Simulation summary

Sr₂Ti₂P₂OF₂ [I4/mmm, #139] | SevenNet-0 (machine-learned potential) | shear modulus (Hill average) 39.60 GPa | Young's modulus (Hill average) 102.8 GPa | elastic constant C11 205.3 GPa | elastic constant C12 63.27 GPa | elastic constant C13 51.13 GPa | elastic constant C33 90.18 GPa
YScSi₂O₇ [C2/c, #15], C2 ordered phase, 33% dissimilar pairs | SevenNet-0 (machine-learned potential) | shear modulus (Hill average) 57.91 GPa | Young's modulus (Hill average) 153.6 GPa | highest zone-centre vibration of the computed cell 1078 cm⁻¹ | energy relative to the C2 order with 100% unlike pairs 18.00 meV/atom | Poisson's ratio (Hill average) 0.326 | longitudinal speed of sound in a polycrystal 7.891 km/s
Sn2GeSiO8 [Cmm2] | rigid-ion Morse (force field) | shear modulus (Hill average) 136.5 GPa | Young's modulus (Hill average) 346.0 GPa | Poisson's ratio (Hill average) 0.267 | longitudinal speed of sound in a polycrystal 8.306 km/s | transverse speed of sound in a polycrystal 4.681 km/s | elastic Debye temperature 711.3 K
InLiO [P4/mmm, #123] | SevenNet-l3i5 (machine-learned potential) | shear modulus (Hill average) 51.62 GPa | Young's modulus (Hill average) 128.8 GPa | highest zone-centre vibration of the computed cell 430.1 cm⁻¹
Ta₃WMo₃ [R3m, #160] | EAM (force field) | shear modulus (Hill average) 99.08 GPa | Young's modulus (Hill average) 260.4 GPa | elastic constant C11 372.6 GPa | elastic constant C12 170.5 GPa | elastic constant C13 160.3 GPa | elastic constant C33 372.0 GPa
NaH₆SeO₆F [R3, #146] | SevenNet-0 (machine-learned potential) | shear modulus (Hill average) 16.56 GPa | Young's modulus (Hill average) 42.92 GPa | elastic constant C11 56.80 GPa | elastic constant C12 18.64 GPa | elastic constant C13 26.26 GPa | elastic constant C33 60.64 GPa
AgCu₂Ga [P4/mmm, #123] | MACE-MPA-0 (machine-learned potential) (remark: doubtful: it relaxed to a cell whose proportions differ from the given one's by over 8%) | shear modulus (Hill average) 18.69 GPa | Young's modulus (Hill average) 52.89 GPa | elastic constant C11 103.3 GPa | elastic constant C12 101.6 GPa | elastic constant C13 100.7 GPa | elastic constant C33 126.0 GPa
S [P3₁21, #152] | PBEsol+D3 | shear modulus (Hill average) 13.45 GPa | Young's modulus (Hill average) 33.66 GPa | elastic constant C11 22.33 GPa | elastic constant C12 7.41 GPa | elastic constant C13 22.07 GPa [experiment: S (Fddd): Young's modulus 19.5 GPa; S (amorphous, glassy): shear modulus 2.1 GPa (273 K)]